r²SCAN predicts that La4O2Se3 (C2/m) has a real part of the dielectric function at 633 nm of 2.1 and a dielectric loss factor ε″ at 633 nm wavelength of 1.9.
r2SCAN+U predicts that LiScPuCl6 (P-31c) has a formation energy per atom of -2.30 eV/atom.